At the r2SCAN level, hexagonal Ni6YP4 in P-6m2 shows a R at λ = 450 nm of 41 %, a R at λ = 550 nm of 42 %, a R at λ = 633 nm of 46 % and a R at λ = 650 nm of 46 %.
At the r2SCAN level, monoclinic Pd5Te in C2/m shows an EFG tensor eigenvalue Vzz for Te of -5.85 ×10²¹ V/m² and a ηQ(Te) of 0.58.